Calculated properties

Compound  Space group  System  Theory  Remark  Log10 of the permeability in atoms/(m s) (100 °C)
iron  Im-3m, No. 229  N interstitial migration, ferromagnetic, under 1 bar each of NH3 and H2, as if the solution stayed dilute and no compound formed  r2SCAN + harmonic transition-state theory on rescaled RPBE geometries and vibrations  the same calculation in RPBE missed its lab check on diffusivities; this functional tends to overestimate metals' moments  6.0